compound & symmetry & system & functional & remark & result & measured \\
\hline
GaAlSb2 & Cm & +1.6% uniaxial strain along [001], other dimensions held & PET-OMAD-S (machine-learned potential) & - & energy relative to the unstrained cell 1.840 meV/atom; uniaxial stress, positive in tension 1.287 GPa & - \\
In3Ga2AlP6 & Cm & +1.5% biaxial strain in the (001) plane & DFT (LDA) & - & volume 22.6 Å³/atom & - \\
NiAg2Zn & P4/mmm & - & DFT-PBEsol & - & density 9.948 g/cm³; mean distance to the nearest neighbour 2.715 Å; lattice constant a 3.847 Å; lattice constant c 3.833 Å; mean distance from the Ag site to its 12 nearest neighbours 2.717 Å & - \\
orthorhombic BaSrZr$_2$O$_6$ & Cmcm & ε$_{biax}$ = +1.6% in the (001) plane & PW91 & - & theoretical band gap 3.38 eV & - \\
WMoSi4 & P2 & +1.5% biaxial strain in the (100) plane, other dimensions held & DFT-PBEsol & - & mean distance to the nearest neighbour 2.587 Å; shortest distance from W to its first shell of neighbours 2.600 Å; longest distance from W to its first shell of neighbours 2.681 Å & - \\
rhombohedral CdRuPAs & R3m & - & DFT-PBE & - & volume 22.0 Å³/atom & - \\
trigonal GaAlN$_2$ & P3m1 & - & DFT (LDA) & - & theoretical smallest direct gap 3.006 eV & - \\
Sc2GaAl3N6 & Cm & +1% uniaxial strain along [100] & DFT-PBEsol & - & mean electron effective mass 0.43 m_e & - \\
SnGe2O6 & C2 & - & TPSS & doubtful & hole mass (harmonic mean over directions) 5.408 m_e & - \\
Fe3Si & Pm-3m & - & DFT-PBE & - & net magnetic moment 1.55 μB/atom & Fe3Si (D0_3, Fm-3m): saturation moment per atom 1.27 μB (6.5 K, bulk, prepared at 800 C) \\
orthorhombic InB$_5$N$_5$P & Amm2 & - & PBE+D3(BJ) & - & volume 11.0 Å³/atom & - \\
orthorhombic calcium disilicide (CaSi$_2$) & Pnma & - & HSE06@PBE & - & theoretical smallest direct gap 0.949 eV & - \\
cubic Al$_3$InP$_4$ & P-43m & lattice fixed to that of InGa$_3$P$_4$ & HSEsol & - & theoretical band gap 2.31 eV & - \\
orthorhombic InGaNAs & Pmm2 & ε$_{biax}$ = -3% in the (100) plane & DFT-PBEsol & - & lattice constant a 3.673 Å; lattice constant b 3.738 Å; lattice constant c 5.290 Å; density 6.253 g/cm³; mean distance to the nearest neighbour 2.169 Å; shortest distance from N to its first shell of neighbours 2.063 Å & - \\
zirconium disulfide (ZrS$_2$) & - & atomically thin sheet, under an in-plane biaxial strain of -2% & DFT-PBE & - & mean distance to the nearest neighbour 2.555 Å; height between the outermost atoms 2.965 Å; shortest distance from Zr to its first shell of neighbours 2.555 Å; longest distance from Zr to its first shell of neighbours 2.555 Å & - \\
trigonal Al$_4$Se$_3$S & P3m1 & - & GW (G0W0@PBE) & - & theoretical band gap 2.10 eV & - \\